Task: estimate the PET-MAD-S 1.6 (machine-learned potential) result for orthorhombic In3Al3P3Sb2As [#38].
Answer: average volume per atom 25.9 Å3/atom

Q: What does PBEsol give for trigonal AgSbSe2 [#156]?
A: The mass density is 5.577 g cm⁻³, the mean NN distance is 2.596 Å, the a is 4.675 Å, the c-axis length is 6.097 Å and the mean Ag-site bond distance (CN = 5) is 2.861 Å.
Experimentally, AgSbSe2 (halite, Fm-3m) has a density of 6.6 g/cm³.

Task: estimate the PBEsol result for rhombohedral TiAlO3 [#155].
Answer: enthalpy of formation -2.99 eV atom⁻¹

Task: estimate the r2SCAN result for orthorhombic RhCo2Ni [#25].
Answer: magnetic moment per atom 1.37 Bohr magnetons per atom

Task: estimate the PBEsol result for cubic SrSi2 [#213] ((111) biaxial strain, ε = -1.5%).
Answer: total energy per atom referenced to zero strain 4.980 meV atom⁻¹ and mean biaxial stress (tension positive) -2.261 GPa

Q: What does r2SCAN+rVV10 give for trigonal Ga2InN2Sb [#156]?
A: The enthalpy of formation is -0.10 eV atom⁻¹.

Q: What does PBEsol give for Al2AsSb [R3m] (-2% uniaxial strain along [11-20])?
A: The lowest zone-centre optic mode frequency (negative when imaginary) is 54.38 cm^-1.

Task: estimate the PBEsol result for orthorhombic AuTe2I [#51] (under biaxial strain of +2.4% in the (001) plane, other dimensions fixed).
Answer: total energy per atom referenced to zero strain 9.526 meV atom⁻¹ and mean biaxial stress (tension positive) 2.023 GPa